First-principles data

compound	symmetry	case	method	result
CdPd	Pm-3m	-	DFT-r2SCAN	mean density of states in a window of roughly ±0.2 eV centred on EF 0.381 states/eV per atom; average vF 8.394 10⁵ m/s
ZrTiS4	P-3m1	-1.2% biaxial strain in the (0001) plane	MACE-MPA-0+D3(BJ) (machine-learned potential)	frequency of the lowest Γ-point optical mode (negative values denote imaginary frequencies) 27.24 cm^-1
Ge2Sb2Te5	Cm	-	DFT-PBEsol	mean atomic volume 29.9 Å³ per atom
Ba4P2FCl	C2/m	+1% biaxial strain in the (010) plane	HSE06@PBE	calculated VBM–CBM gap 1.77 eV